Computed values

Task: estimate the rev-vdW-DF2 result for a sheet of WSnS4 in C2/m (1 layer) (remark: doubtful).
Answer: work function Φ 6.05 eV

Task: estimate the BEEF-vdW result for the (0001) surface of Ta2Co3Au2 in R-3m (13.3 Å film).
Answer: work function Φ 5.03 eV

Task: estimate the DFT-PBEsol result for the (100) facet of Co4Fe in I4/m (9.4 Å film).
Answer: work function Φ 4.77 eV

Q: What does DFT (LDA) give for a thin film exposing the (001) face of Ni3GeSi2 (about 8 Å thick ({101} on the underlying tetragonal axes), with Pt for the outermost Ni)?
A: The work function Φ is 5.25 eV.

Q: What does DFT (LDA) give for a thin film exposing the (100) face of IrRuBaAs2 (about 8 Å thick, with Rh for the outermost Ru)?
A: The work function Φ is 3.82 eV.

Q: What does DFT-HSE06 give for the (110) facet of InIrY2 in P4/mmm (4.9 Å film)?
A: The work function Φ is 3.32 eV.

Q: What does DFT-PBEsol give for the (110) surface of TiVCoAl in F-43m (6.3 Å film)?
A: The work function Φ is 4.54 eV.

Q: What does DFT-PBEsol give for the (10-10) facet of ordered Ta0.5Nb0.5N in P-62m (10.3 Å film)?
A: The work function Φ is 4.31 eV.

Task: estimate the DFT-r2SCAN result for the (10-10) facet of Cu2PdY3Mg3 in P-62m (12.8 Å film).
Answer: work function Φ 3.14 eV

Q: What does DFT-HSE06 give for the (100) facet of SnZnTi2 in I4/mmm (4.0 Å film)?
A: The work function Φ is 4.02 eV.

Task: estimate the SOGGA result for the (10-10) facet of Co3Ti2Si in P6_3/mmc (8.3 Å film).
Answer: work function Φ 4.16 eV

Task: estimate the N12 result for the (10-10) facet of AlAuNiZr in P-3m1 (3.7 Å film).
Answer: work function Φ 3.54 eV

Task: estimate the DFT-PBEsol result for a thin film exposing the (111) face of In2Ti6N (about 10 Å thick (on the ordered crystal's own axes)).
Answer: work function Φ 4.56 eV

Q: What does DFT-HSE06 give for the (10-10) facet of Ni3PdSc4 in R-3m (6.5 Å film)?
A: The work function Φ is 3.27 eV.

Task: estimate the optPBE-vdW result for a thin film exposing the (110) face of AlCu4 (about 12 Å thick ({210} on the underlying cubic axes), with Pt for the outermost Cu).
Answer: work function Φ 5.02 eV

Q: What does DFT-PBEsol give for the (001) facet of Ag2Mg4Sr in P4_2/mnm (11.4 Å film)?
A: The work function Φ is 3.58 eV.